First-principles data

Boltzmann equation in r2SCAN predicts that MgSiO3 (Pbca) has a share of the lattice thermal conductivity that is tunnelling between modes at 600 K by the Boltzmann equation in r2SCAN of 32.89 % and a mean width of the phonons, as a share of their frequency, at 600 K by the Boltzmann equation in r2SCAN of 2.51 %.